Calculated properties

bare Mo(110) versus AlN(0001), with NH2 on three in four of the top Al atoms and NH3 on the rest, initial uptake of MoCl5 after the inhibitor ethanol (100 Pa; a layer with a one-molecule gap in each cell wherever it stays), precursor at 10 Pa by transition-state theory on r²SCAN+rVV10 (no better than guessing on published processes) (remark: this method missed its lab check on sticking probabilities; first steps on ideal surfaces, not a film's selectivity; this approach missed its lab check on selectivity; uptake on AlN may be too low; uptake on Mo(110) is rough) -> log10 of the uptake selectivity for Mo(110) over AlN (ratio of rates) at 250 °C 3.2, log10 of the uptake selectivity for Mo(110) over AlN (ratio of rates) at 400 °C 3.6, log10 of the uptake selectivity for Mo(110) over AlN (ratio of rates) at 550 °C 3.8